- monoclinic Ti4C3 (titanium carbide) [C2/m]: r²SCAN average first-shell bond length around the Ti site 2.145 Å